Calculated properties

RPBE//rev-vdW-DF2 predicts that the reaction MoO(acac)2* → Mo(acac)2* + O* on Mo(110) (acac: acetylacetonate) (remark: this method puts whole depositions too far uphill) has a reaction energy with each species adsorbed separately of -0.68 eV. rev-vdW-DF2 gives the reaction CH3C(CH2)C(CH2)CH2* → CH3C(CH)C(CH2)CH2* + H* on Ru(10-15) (remark: not checked against measurements) a reaction energy with each species adsorbed separately of -0.15 eV. RPBE//rev-vdW-DF2 predicts that the elementary step *NO → *N + *O on Ir(111) (remark: not checked against measurements) has a reaction energy with each species adsorbed separately of -0.79 eV. r2SCAN+rVV10 gives the reaction O-H* + HfCl4 → O-HfCl3* + HCl at a full inhibitor layer of trimethoxy(propyl)silane (bound by Si(nPr)(OMe)3 + H* → SiC5H13O2* + CH4O; 2.8 per nm²) on amorphous SiO2 with 4.1×10¹⁴ OH/cm² (cell footprint 1.45 nm²) (remark: not checked against measurements; one patch of a glass that a learned potential made; the separated products may be too high; the slab has a lower form) an E(separated products) − E(separated reactants) of 0.47 eV. rev-vdW-DF2 predicts that the reaction RhO(cod)* → Rh(cod)* + O* on Rh(111) (cod: 1,5-cyclooctadiene) (remark: this method puts whole depositions too far uphill) has a reaction energy with each species adsorbed separately of -0.12 eV. r2SCAN+rVV10//rev-vdW-DF2 predicts that WO2I2* → WOI2* + O* on W(110) (remark: this method puts whole depositions too far uphill) has a reaction energy with each species adsorbed separately of -0.41 eV.